orthorhombic Ca$_{2}$MgS$_{3}$ (space group No. 71) | r²SCAN | direction-averaged hole mass m$_{h}$ (harmonic mean): 0.542 m0
MoVSn2S8 (space group P3m1) | mBEEF (remark: doubtful: the average over energy may be far from the value at the Fermi level itself, and can even change the other way) | spin polarisation near the Fermi level: 38.60 %
(10$\bar{1}$0) hexagonal La$_{3}$Rh$_{2}$NiSn$_{3}$ surface (space group No. 189), 19.4 Å film | PBEsol | γ$_{surf}$: 1.21 J m-2
(11$\bar{2}$0) rhombohedral BaHfAs$_{2}$ surface (space group No. 166), 10.0 Å film | PET-OMat-S (machine-learned potential) | γ$_{surf}$: 0.71 J m-2